With r²SCAN, we obtain for tetragonal Rh4CuIn3 in P4/mmm an electrons per atom (filled shells, Rh 4d) of 8.5, a band centre from the Fermi level (filled shells, Rh 4d) of -2.12 eV, an electrons per atom (filled shells, Cu 3d) of 9.7, a band centre from the Fermi level (filled shells, Cu 3d) of -2.09 eV, an electrons per atom (filled shells, In 5s) of 1.0 and a band centre from the Fermi level (filled shells, In 5s) of -6.58 eV.

Calculations on cubic La3Ru4Ge4 in I-43m with r²SCAN yield an electrons per atom (filled shells, Ge 4s) of 1.3, a band centre from the Fermi level (filled shells, Ge 4s) of -8.94 eV, an electrons per atom (filled shells, Ge 4p) of 2.7 and a band centre from the Fermi level (filled shells, Ge 4p) of -3.00 eV.

With r²SCAN, we obtain for monoclinic MgRh2Zn8 in C2/m an electrons per atom (filled shells, Rh 4d) of 8.9, a band centre from the Fermi level (filled shells, Rh 4d) of -2.44 eV, an electrons per atom (filled shells, Zn 3d) of 10 and a band centre from the Fermi level (filled shells, Zn 3d) of -7.60 eV.

With r2SCAN+rVV10, we obtain for rhombohedral CsNaBa2Cl6 in R3 an electrons per atom (filled shells, Cs 5p) of 6.0, a band centre from the valence band top (filled shells, Cs 5p) of -5.77 eV, an electrons per atom (filled shells, Ba 5p) of 6.0, a band centre from the valence band top (filled shells, Ba 5p) of -10.14 eV, an electrons per atom (filled shells, Cl 3p) of 5.8 and a band centre from the valence band top (filled shells, Cl 3p) of -0.61 eV.